GaPt₆Y [P4/mmm, tetragonal], point defect Ga_Y×, 32-atom supercell, elemental reference states by DFT-PBEsol -> formation energy 2.42 eV
GaCd₂AgTe₄ [Pm, monoclinic] by DFT-PBEsol -> ΔE_f -0.25 eV/atom
GdNbO4 [C2/c], Eu substituting for Gd, 1 in 4 by SevenNet-0 (machine-learned potential) -> energy of substitution 1.90 eV
CuTiSb [I4/mmm, tetragonal] by r²SCAN+SOC -> density of states within about 0.4 eV of the Fermi energy 0.600 states/eV per atom
scandium monoxide [R-3m, rhombohedral], (11-20) surface, 4.9 Å thick by DFT-HSE06 -> E_vac − E_F 2.66 eV
TiBr2 [C2/m], sheet, 1 layer by HSE06+D3 -> IP 4.82 eV
SnMn₂F₆ [P-31m, trigonal], point defect V_F×, 27-atom supercell by PBEsol+DMFT -> largest persistent d-electron local moment in the paramagnet 4.916 μB, max. instantaneous d moment 4.925 μB
CaScZnGa, (110) film, about 7 Å thick by MS-PBEl -> density of states within about 0.2 eV of the Fermi energy 0.596 states/eV per atom
1T-titanium disulfide, point defect Se_Ti, 1/9 substitution by rVV10 -> energy of substitution 5.01 eV
Sc₆CN₂, thin (100)-oriented layer, ca. 14 Å thick, in the ordered crystal's own setting, outermost Sc sites occupied by Ga by DFT-HSE06 -> density of states within about 0.2 eV of the Fermi energy 0.288 states/eV per atom
Cd₂Ag₄SiGeS₄Se₄ [Amm2, orthorhombic] by DFT-PBEsol -> mixing energy relative to Ag₂CdSiS₂Se₂ and Ag₂CdGeS₂Se₂ in the Fmm2 structure 0.768 meV/atom
Sn₂Y₂La₂O [I4/mmm, tetragonal], point defect Oᵢ×, 35-atom supercell by DFT-HSE06 -> density of states within about 0.4 eV of the Fermi energy 0.576 states/eV per atom
TaZr₄N₄ [I4/m, tetragonal], (001) surface, 9.2 Å thick by DFT-PBEsol -> surface energy 1.76 J m-2
Ru4Ni [Immm], (001) surface, 13.1 Å film by vdW-DF-cx -> E_vac − E_F 4.27 eV
Pb₅Mg₂S₇ [C2/m, monoclinic], point defect S_Pb× (site 2 of 3), 42-atom supercell, elemental reference states by DFT (LDA) (remark: doubtful: it includes the strain energy of another functional's geometry) -> formation energy 2.53 eV
GaAl₂Cd₃As₃Se₃ [Cm, monoclinic] by r²SCAN+D4 (remark: doubtful: it includes the strain energy of another functional's geometry) -> ΔE_f -0.62 eV/atom
MoTiBa₂O₆ [I4/mmm, tetragonal], point defect Bᵢ×, 30-atom supercell by DFT-r2SCAN -> displacement d_max of the most displaced host atom 0.458 Å
GaZr₂C [R-3m, rhombohedral], (11-20) surface, 4.9 Å thick by DFT-r2SCAN -> E_vac − E_F 3.36 eV
PtK₂RbO₄ [I-4m2, tetragonal], (100) surface, 12.7 Å thick by r²SCAN+D3(BJ)-ATM -> density of states within about 0.2 eV of the Fermi energy 1.461 states/eV per atom
PtTi₂Cu₈ [C2/m, monoclinic] by DFT-r2SCAN -> density of states within about 0.4 eV of the Fermi energy 0.534 states/eV per atom, spin polarization near the Fermi level 7.23 %, highest spin moment of any atom 0.454 μB, mixing energy relative to Cu₈Ti₃ and Cu₈Pt₃ in the C2/m structure 0.063 meV/atom
CaLaAl2Si2 [P-3m1], neutral Ca interstitial, 24-atom cell by LAK -> density of states within about 0.4 eV of the Fermi energy 0.348 states/eV per atom
V3W2Mo3 [Immm], (010) surface, 10.9 Å film by r²SCAN+SOC -> E_vac − E_F 4.75 eV
Ni₃W [P6₃/mmc, hexagonal] by SevenNet-0 (machine-learned potential) -> V/N 11.9 Å3/atom
Pb₄SrSe₂S₃ [Immm, orthorhombic] by DFT-HSE06 -> mixing energy relative to SrPb₄Se₅ and SrPb₄S₅ in the Immm structure 15.65 meV/atom